Calculated properties

According to r2SCAN, AgPtCuAl (space group Pmmm) (remark: doubtful: the cell and its end members may not have kept one structure) has an energy of mixing from Pt2CuAl and Ag2CuAl in the P4/mmm structure of 8.251 meV/atom.